Calculated properties

Calculations on rhombohedral TlGaF$_6$ (space group R$\bar{3}$) with DFT (PBEsol) (remark: doubtful) yield a hole eff. mass (directional harmonic avg.) of 2.818 m_e.

With HSE06+D3(BJ), we obtain for C22H12N2O2S (space group P-1) (remark: doubtful) a hole eff. mass (directional harmonic avg.) of 5.904 m_e.